DFT results

| Crystal | Case | Functional | Remark | Result |
|---|---|---|---|---|
| Al diffusion in bulk bcc Mo | - | PBEsol | the same calculation in r2SCAN missed its lab check | activation energy including any defect formation 4.27 eV |
| diffusion of Ru through the fcc Ir lattice | - | RPBE | the same calculation in r2SCAN missed its lab check; not relaxed in its magnetic state | activation energy including any defect formation 4.26 eV |
| Ti diffusion along the (101̄3)[12̄10] symmetric tilt grain boundary in hcp Ru | - | r²SCAN | this method missed its lab check | activation energy including any defect formation (along [1-210]) 3.20 eV; activation energy including any defect formation (along [30-3-2]) 4.79 eV; activation energy in the easiest direction minus the bulk's -1.86 eV; activation energy in the easiest direction minus the bulk's, plus the segregation energy -2.29 eV |
| Ta solute diffusion along the fcc-Rh Σ7 (321)/[1̄11] symmetric tilt GB | - | PBEsol | the same calculation in r2SCAN missed its lab check | activation energy including any defect formation (along [-111]) 2.01 eV; activation energy including any defect formation (along [1-45]) 2.20 eV; activation energy in the easiest direction minus the bulk's -2.04 eV; activation energy in the easiest direction minus the bulk's, plus the segregation energy -2.15 eV |
| C solute diffusion along the fcc-Cu Σ7 (321)/[1̄11] symmetric tilt GB | - | RPBE | the same calculation in r2SCAN missed its lab check | activation energy including any defect formation (along [-111]) 0.63 eV; activation energy including any defect formation (along [1-45]) 0.63 eV; activation energy in the easiest direction minus the bulk's -0.43 eV; activation energy in the easiest direction minus the bulk's, plus the segregation energy -0.89 eV |
| S diffusion along the coincidence interface of Cu(111) with C-terminated 3C-SiC(-1-1-1) | commensurate 13:9 interface supercell, rotated 13.9°, SiC strained -1.4%/-1.4% | RPBE | the same calculation in r2SCAN missed its lab check; an idealized interface; may depend on the cell's width | activation energy including any defect formation (along [-101]) 1.62 eV; activation energy including any defect formation (along [1-21]) 1.62 eV; activation energy in the easiest direction minus the bulk's 0.34 eV; activation energy in the easiest direction minus the bulk's, plus the segregation energy -0.62 eV |
| S diffusion along the coincidence interface of Cu(111) with N-terminated wurtzite AlN(000-1) | commensurate 13:9 interface supercell, rotated 13.9°, AlN strained -2.2%/-2.2% | r²SCAN | this method missed its lab check; an idealized interface; the cell's two interfaces act on each other across the thin layer | activation energy including any defect formation (along [-101]) 0.57 eV; activation energy including any defect formation (along [1-21]) 0.57 eV; activation energy in the easiest direction minus the bulk's -0.91 eV; activation energy in the easiest direction minus the bulk's, plus the segregation energy -1.59 eV |
| F migration along the N-terminated Rh(111)/TiN(111) coincidence interface | commensurate 16:13 interface supercell, rotated 13.9°, TiN strained -0.4%/-0.4% | r²SCAN | this method missed its lab check; an idealized interface | activation energy including any defect formation (along [-101]) 1.74 eV; activation energy including any defect formation (along [1-21]) 1.74 eV |
| O diffusion along the Σ11 (113)[11̄0] symmetric tilt grain boundary in fcc Ag | - | r²SCAN | this method missed its lab check | activation energy including any defect formation (along [1-10]) 0.71 eV; activation energy including any defect formation (along [33-2]) 0.78 eV; activation energy in the easiest direction minus the bulk's 0.24 eV; activation energy in the easiest direction minus the bulk's, plus the segregation energy -0.24 eV |
| Ge diffusion along the coincidence interface of Rh(111) with Al-terminated α-Al2O3(0001) | matched at 3:1 surface cells, rotated by 30°, Al2O3 strained by -2.2% and -2.2% | r²SCAN | this method missed its lab check; an idealized interface; the cell's two interfaces act on each other across the thin layer | activation energy including any defect formation (along [-101]) 2.10 eV; activation energy including any defect formation (along [1-21]) 2.10 eV; activation energy in the easiest direction minus the bulk's -0.98 eV; activation energy in the easiest direction minus the bulk's, plus the segregation energy -1.32 eV |
| Ag diffusion along the coincidence interface of Cu(111) with bcc Ta(110) | 14:10 interface supercell, azimuthal rotation 10.2°, misfit strain of 3.1% and -2.7% taken up by Ta | RPBE | the same calculation in r2SCAN missed its lab check; an idealized interface | activation energy including any defect formation (along [-101]) 1.36 eV; activation energy including any defect formation (along [1-21]) 1.36 eV; activation energy in the easiest direction minus the bulk's -0.20 eV; activation energy in the easiest direction minus the bulk's, plus the segregation energy -0.40 eV |
| S interface diffusion at the Cu(111) ∥ β-Si₃N₄(0001) CSL interface | commensurate 9:1 interface supercell, rotated 0°, Si₃N₄ strained -0.3%/-0.3% | PBEsol | the same calculation in r2SCAN missed its lab check; an idealized interface; may depend on the cell's width | activation energy including any defect formation (along [-101]) 1.51 eV; activation energy including any defect formation (along [1-21]) 1.51 eV; activation energy in the easiest direction minus the bulk's -0.10 eV |
| O migration along the Ti-terminated Al(111)/TiN(111) coincidence interface | commensurate 13:12 interface supercell, rotated 16.1°, TiN strained -1.7%/-1.7% | PBEsol | the same calculation in r2SCAN missed its lab check; an idealized interface | activation energy including any defect formation (along [-101]) 0.95 eV; activation energy including any defect formation (along [1-21]) 0.95 eV; activation energy in the easiest direction minus the bulk's -0.09 eV; activation energy in the easiest direction minus the bulk's, plus the segregation energy -0.52 eV |
| diffusion of magnesium along the Σ3 (111)[11̄0] symmetrical tilt grain boundary in face-centered cubic aluminum | - | PBEsol | the same calculation in r2SCAN missed its lab check | activation energy including any defect formation (along [1-10]) 1.26 eV; activation energy including any defect formation (along [11-2]) 1.26 eV; activation energy in the easiest direction minus the bulk's -0.07 eV; activation energy in the easiest direction minus the bulk's, plus the segregation energy -0.10 eV |